{"compound": "BaMgCdBi2", "space_group": "P3m1", "method": "r²SCAN+rVV10", "hole effective mass in the ab plane [m_e]": 0.23, "hole effective mass along the c axis [m_e]": 0.51}
{"compound": "InNbO4", "space_group": "Pnc2", "method": "r2SCAN meta-GGA", "hole effective mass along the c axis [m_e]": 1.3, "effective mass of holes in the a direction [m_e]": 1.9, "mh* along b [m_e]": 11}
{"compound": "Sc2TiS4", "space_group": "C2/m", "method": "r2SCAN meta-GGA", "mh* along b [m_e]": 0.84, "hole effective mass at 13° from the a* axis [m_e]": 1.3, "hole eff. mass (13° from c) [m_e]": 4.5}
{"compound": "BaNi2(AsO4)2", "space_group": "R-3", "method": "r²SCAN+U", "hole effective mass in the ab plane [m_e]": 6.8, "hole effective mass along the c axis [m_e]": 5.5}
{"compound": "Tl3Re2OCl10", "space_group": "I4/mmm", "method": "r²SCAN+rVV10", "hole effective mass in the ab plane [m_e]": 10, "hole effective mass along the c axis [m_e]": 1.6}
{"compound": "BaBiPuO6", "space_group": "P-31c", "method": "r2SCAN meta-GGA", "hole effective mass in the ab plane [m_e]": 3.2, "hole effective mass along the c axis [m_e]": 4.9}
{"compound": "C12H10BrCuN6", "space_group": "P-1", "method": "r²SCAN+rVV10", "mh* at 14° from [011] [m_e]": 34}
{"compound": "Li3OsO4", "space_group": "P2/c", "method": "r2SCAN meta-GGA", "hole effective mass at 14° from the a* axis [m_e]": 7.7, "hole eff. mass (14° from c) [m_e]": 10, "mh* along b [m_e]": 22}